DFT results

Formula  System  Theory  Remark  Result
p(2×2)-O/Ir(111) (0.25 ML, fcc hollow)  surface Ir atom (bonded to H and 9 Ir; 1.2 Å below the adsorbate-free surface's top heavy atom; one of 2 alike) beside intact adsorbed ZrCp(NMe2)3, at a coverage of 0.98/nm²  RPBE ΔSCF on r²SCAN+rVV10 geometries  its lab check passed, but had no case like this  Ir 4f7/2 XPS peak position on a Fermi-referenced binding-energy scale calibrated with one measured line 60.38 eV; binding energy offset of the iridium 4f7/2 photoemission peak from the substrate's own peak -0.43 eV
H3O⁺-mediated Mo–O bond hydrolysis in MoO2(OH)–OMoO2OH (MoO3 cluster model) in aqueous solution  3 extra explicit H2O, [etchant] = 1 M, hydrolysis pathway  ωB97M-V/SMD//B3LYP-D4  this method missed its lab check; probably too high, as the hydronium must stay beside the bond; includes the metal's uptake of water; the metal may hold too few waters; forms with a further bridge, which can be much lower, were left out  electronic energy of the reactant complex relative to the isolated reactants -43.8 kJ/mol; Eel(TS) − ΣE_el(isolated reactants) for Mo–O cleavage -19.8 kJ/mol; electronic energy change from the isolated reactants to the product complex -14.6 kJ/mol
the gas-phase dissociation c-C5F8 → C5F7 (SMILES F[C]1C(F)=C(F)C(F)(F)C1(F)F) + F  parent molecule: octafluorocyclopentene  ωB97M-V//ωB97X-D3(BJ)  not checked against measurements  bond dissociation energy (BDE) at 0 K 4.55 eV
N vacancy with added 2 F near the interface of Si3N4 on Si(001)  0.1 Å on the silicon side of interface no. 1  DFT-r2SCAN  one site in one model; not checked against measurements  defect passivation energy with chemical potentials set by F2 molecules (Fermi energy at Si midgap, negative if exothermic) -9.53 eV; passivation reaction energy (negative if exothermic) from 2 HF, releasing H2 (Fermi level at mid-gap of Si) -3.89 eV